Calculated properties

Crystal  Case  Theory  Remark  Quadrupole coupling C_Q of ¹⁷O [MHz]  Field-gradient asymmetry η
non-crystalline InGaZnO4 formed by cooling at 270 kelvin per picosecond  O atom (bonded to 1 Ga and 3 Zn; 3.23 Å from the defect) at interstitial H (charge -1; as a hydroxyl; nearest metals Ga at 2.5 Å, Ga at 2.6 Å, Zn at 2.6 Å, Ga at 2.8 Å and Zn at 2.9 Å)  r2SCAN meta-GGA  such values missed their lab check; a learned potential made the glass; it may ionize in a larger cell; metals trap two of the electrons, and in HSE06 such forms are almost never as stable as charge +1  3.18  0.23